Simulation summary

1. 1T-VS2 (space group P-3m1): PBEsol+SOC density of states N(E) averaged over approximately E$_{F}$ ± 0.2 eV 0.727 states/eV per atom
2. EuCo$_{4}$P$_{3}$ (space group P4/mmm, tetragonal), with the lattice vectors of EuCu$_{4}$P$_{3}$: optPBE-vdW density of states N(E) averaged over approximately E$_{F}$ ± 0.2 eV 1.121 states/eV per atom, spin polarization around the Fermi energy 49.00 %, maximum atom-resolved spin moment 6.466 μB
3. Hf$_{5}$Mn$_{4}$Cu (space group P4/mmm, tetragonal), ε_[110] = -1.2%, uniaxial: PBEsol density of states N(E) averaged over approximately E$_{F}$ ± 0.2 eV 1.062 states/eV per atom, spin polarization around the Fermi energy -34.70 %, maximum atom-resolved spin moment 0.894 μB, strain energy 0.894 meV/atom, tension-positive uniaxial stress -1.585 GPa
4. Y$_{3}$C$_{2}$ (space group R-3m, rhombohedral): PBEsol density of states N(E) averaged over approximately E$_{F}$ ± 0.2 eV 0.376 states/eV per atom, c$_{11}$ 163.3 GPa, c$_{12}$ 45.56 GPa, c$_{13}$ 12.00 GPa, c$_{33}$ 83.28 GPa, c$_{44}$ 0.00 GPa
5. W$_{4}$Mo$_{3}$ (space group I4/mmm, tetragonal), ε_[110] = +1%, uniaxial: r2SCAN (remark: doubtful) density of states N(E) averaged over approximately E$_{F}$ ± 0.2 eV 0.442 states/eV per atom
6. Cr$_{3}$Sn (space group Pm-3n, cubic): WC density of states N(E) averaged over approximately E$_{F}$ ± 0.2 eV 0.931 states/eV per atom
7. Ag$_{2}$NiCuAl$_{6}$ (space group Amm2, orthorhombic), with the lattice vectors of Ru$_{2}$NiCuAl$_{6}$: PBEsol (remark: doubtful) density of states N(E) averaged over approximately E$_{F}$ ± 0.2 eV 0.402 states/eV per atom
8. Y$_{2}$Au$_{4}$In$_{3}$ (space group P-3m1, trigonal): HSEsol density of states N(E) averaged over approximately E$_{F}$ ± 0.2 eV 0.287 states/eV per atom
9. Cr$_{2}$Ga (space group I4/mcm, tetragonal): r2SCAN (remark: doubtful: it relaxed to a cell whose proportions differ from the given one's by over 8%) density of states N(E) averaged over approximately E$_{F}$ ± 0.2 eV 0.622 states/eV per atom
10. Ru$_{3}$Ga (space group Pm-3m, cubic): revTPSS density of states N(E) averaged over approximately E$_{F}$ ± 0.2 eV 1.464 states/eV per atom, Fermi-surface average of v$_{F}$ 2.764 10⁵ m/s
11. Ca$_{2}$Co$_{3}$Zn (space group R-3m, rhombohedral), with the lattice vectors of Ca$_{2}$Rh$_{3}$Zn: LDA density of states N(E) averaged over approximately E$_{F}$ ± 0.2 eV 1.141 states/eV per atom, spin polarization around the Fermi energy -69.63 %, maximum atom-resolved spin moment 1.161 μB
12. Sn2NbPbO6 (space group P4mm), on the lattice of Sn2TiPbO6: r2SCAN density of states N(E) averaged over approximately E$_{F}$ ± 0.2 eV 0.174 states/eV per atom